H/Ru(0001) (1 ML, fcc hollow), C atom (in C8H21HfO4; bonded to 3 H and C; C-C 1.52 Å; one of 3 alike) of reacted Hf(OEt)4 (turned into C8H21HfO4 (with H from the slab, on Ru)), coverage 0.63 per nm²; PBEsol ΔSCF on r2SCAN+rVV10 geometries (remark: not checked against measurements; other products may be lower); core-level C 1s binding-energy shift (relative to C bonded to 3 H and C in gaseous Hf(OEt)4, after adding the adsorbate-free surface's work function) -0.83 eV
amorphous Al3O3N, reaction Al-O + HCl → Al-Cl + H-O of one molecule with one Al-O bond, at one 1.81 Å bond picked for a low transition state, with the attacked Al bonded to 4 O and 1 N, and the leaving O to 3 Al at angles of 102° and 130° to the bond; r2SCAN on r2SCAN+rVV10 geometries (remark: the same calculation in r2SCAN+rVV10 missed its lab check on reaction energies; a learned potential made the glass; other bonds change too; the search is unsure in glasses with a metal; the molecule falls apart with no barrier; the attacked bond doesn't fully break); ΔEr with respect to the isolated gas molecule and the empty glass host (exothermic if < 0) 1.46 eV
H-terminated Si(111) (one H per surface Si atom), those unreacted Si-H bonds that were held in place (8 per cell) around the step Si-H* + HfCl4 → Si-HfCl3* + HCl, 1.2 nm² cell; finite-field PBEsol (remark: not checked against measurements; each bond is taken as a local mode); total IR absorption intensity of these bonds' stretches in the step's initial state (E-field along the surface normal) 91 km/mol
Nb_1 on clean MgO(100); transition-state theory on PBEsol with r2SCAN+rVV10's prefactor (remark: the same calculation in r2SCAN+rVV10 missed its lab check on barriers); surface-diffusion hop rate per path, lowest-barrier direction, 25 °C 28 s⁻¹; surface-diffusion hop rate per path, lowest-barrier direction, 100 °C 3500 s⁻¹; surface-diffusion hop rate per path, lowest-barrier direction, 250 °C 850000 s⁻¹; surface-diffusion hop rate per path, lowest-barrier direction, 400 °C 1.8e+07 s⁻¹
amorphous In-Ga oxide (In:Ga = 3:1), random O atom, defect-free; r2SCAN with half a core hole (remark: such values missed their lab check; a learned potential made the glass); O K-edge XANES centroid energy (max. of 64 sites, range 528–548 eV, broadening 1 eV, calibrated to the expt. ZnO peak) 539.24 eV; 1σ width of the distribution of O K-edge spectral centroids over 64 absorbing sites 0.30 eV; centre of gravity of the oxygen K-edge absorption spectrum in the range 528–548 eV (broadened by 1 eV, calibrated to the experimental ZnO peak), mean for the 12 sites with 2 In and 1 Ga nearest neighbours 538.64 eV; centre of gravity of the oxygen K-edge absorption spectrum in the range 528–548 eV (broadened by 1 eV, calibrated to the experimental ZnO peak), mean for the 6 sites with 2 In and 2 Ga nearest neighbours 538.79 eV; spectral center of mass of the oxygen K-edge XAS within 528–548 eV, after 1 eV broadening and alignment to the measured ZnO peak, mean over the 11 oxygen sites 3-fold coordinated by indium 538.34 eV; centre of gravity of the oxygen K-edge absorption spectrum in the range 528–548 eV (broadened by 1 eV, calibrated to the experimental ZnO peak), mean for the 16 sites with 3 In and 1 Ga nearest neighbours 538.64 eV
the gas-phase oxidative addition Pt(PF3)3 + CH4 → PtH(CH3)(PF3)3; r2SCAN-D4//ωB97X-D3(BJ) (remark: the same calculation in ωB97M-V missed its lab check on activation energies); 298 K activation enthalpy for the singlet channel measured from the separated-reactant asymptote 118.8 kJ mol⁻¹
surface reaction HCOOH* → CHOH* + O* over Rh(211) in the presence of 1.7 adsorbed acac groups per nm², 1.78 nm² cell, acac: acetylacetonate; optB88-vdW//rev-vdW-DF2 (remark: the same calculation in rev-vdW-DF2 missed its lab check on clean surfaces' barriers; any barrier to entering the layer is left out); ETS relative to the gas-phase reactant -0.02 eV
brookite TiO2 with 1 Ce for Ti in 16 formula units, stress-free; PBEsol (remark: the same calculation in r2SCAN+rVV10 missed its lab check; the rutile cell can't hold a distortion that may lower it; these methods wrongly put other TiO2 phases below rutile; the brookite cell's phonons weren't tested); relative phase energy E − E(rutile) -51.6 meV per formula unit
substitutional Sn on the W site with an adjacent H adatom in freestanding single-layer 2H-WS2; HSE06; largest stable q (signed) 1 e; minimum stable charge state -1 e
cubic rhodium aluminide (Pm-3m, No. 221), Fe diffusion via vacancies, on Rh's site, paired with a vacancy of Rh, rich limits set by the pure elements or spontaneous vacancies, ignoring other compounds; r2SCAN (remark: this method missed its lab check; an upper bound; diffusion in real samples may be far faster); activation energy for diffusion including vacancy formation in the rhodium-rich limit 5.29 eV; activation energy for diffusion including vacancy formation in the aluminum-rich limit 3.51 eV
GaAlSb2 (P-4m2), C on Ga's site, an ordered alloy; DD-RSH-CAM (remark: spin-orbit coupling matters here, and is left out; this method missed its lab check); (+/0) defect level above the top of the valence band 0.58 eV; (+/0) defect level below the bottom of the conduction band 0.58 eV; (0/-) defect level above the top of the valence band 0.88 eV; (0/-) defect level below the bottom of the conduction band 0.29 eV
gaseous VCl3(NHMe), name: trichloro(methylamido)vanadium; CCSD(T)//ωB97X-D3(BJ) (remark: not checked against measurements; spin-contaminated); vertical photodetachment energy of the anion 3.49 eV